Simulation summary

compound & system & functional & remark & work function [eV] \\
\hline
Hf4 S1 Se1 Te6 & two-dimensional (2D) nanosheet & DFT-LDA & - & 5.02 \\
MoReS4 & sheet & DFT-LDA & - & 4.74 \\
NbMoS$_{3}$Se & free-standing 2D crystal & DFT-LDA & doubtful & 6.25 \\
NbSSe & sheet, +1% biaxial strain in its plane & GGA-PBEsol & doubtful & 5.90 \\
Ti$_{4}$S$_{4}$Te$_{3}$Se & free-standing 2D crystal, biaxial strain ε$_{∥}$ = +4.8% & GGA-PBEsol & - & 4.89 \\
TaWSe$_{4}$ & free-standing 2D crystal, +4.8% uniaxial strain along the shortest lattice vector & GGA-PBE & - & 5.33 \\
AlTaSe$_{2}$Te$_{2}$ & free-standing 2D crystal & GGA-PBEsol & doubtful & 4.82 \\
TaS$_{2}$ & free-standing 2D crystal, biaxial strain ε$_{∥}$ = +3% & DFT-LDA & - & 5.31 \\
GeGa$_{2}$Te$_{4}$ & free-standing 2D crystal & HSE & doubtful: this k-mesh is coarse for a metal & 5.26 \\
ReMoO6 & sheet, on the lattice of WMoO6 & GGA-PBE & doubtful & 6.08 \\
WTaTe$_{4}$ & free-standing 2D crystal & RPBE & - & 4.72 \\
Fe2SbPSe6 & sheet, +6% biaxial strain in its plane & DFT-LDA & doubtful & 4.91 \\